When the reaction O-Mg(C5H5)* + H2 → O-MgH* + CpH (co-reactant's ligand exchange; following O-H* + MgCp2 → O-Mg(C5H5)* + CpH; the grafted Mg is bonded to one O and one OH of the surface) on α-cristobalite SiO2(101) with 4.9 single silanols per nm² (1.63 nm² cell) is calculated with HSE06-D3(BJ)//r2SCAN+rVV10 (remark: r2SCAN+rVV10 missed its lab check on barriers), the E_a (from the adsorbed state) is 1.15 eV, the transition-state energy relative to the separated reactants is 1.08 eV, the E(TS) − E(adsorbed products) is 0.48 eV and the overall E_a (max. rise from any state to a later state, incl. desorption) is 1.34 eV. We ran rev-vdW-DF2//r2SCAN+rVV10 on the etch step (*Ge)2(*GeH)GeCl + H2O(g) → (*Ge)2GeCl(OH) + *GeH2 (H2O breaking the Ge-Ge dimer bond) on Ge(100)-(2×1), with one H on each dimer atom (1.28 nm² cell) (remark: r2SCAN+rVV10 missed its lab check on barriers) and found that its energy barrier from the adsorbed reactants to the transition state is 1.14 eV, its transition-state energy relative to the separated reactants is 0.85 eV and its ΔE‡_rev is 0.85 eV.